First-principles data

1. Co$_{3}$Ga$_{2}$Al (P4/mmm, #123): r2SCAN density of states within about 0.2 eV of the Fermi level 0.539 states/eV per atom, shear modulus (Hill average) 106.6 GPa, Young's modulus (Hill average) 271.8 GPa, elastic constant C11 296.4 GPa, elastic constant C12 155.3 GPa, elastic constant C13 152.8 GPa
2. Sc2HfIr2 (P-3m1): r2SCAN resistivity at 300 K 15.9 μΩ cm
3. InGa$_{3}$Al$_{3}$P$_{7}$ (R3m, #160): r2SCAN hole mass (harmonic mean over directions) 0.375 m_e
4. HfTa$_{2}$W$_{3}$ (Cmm2, #35), on the lattice of TiTa2W3: PBEsol resistivity at 300 K 22.8 μΩ cm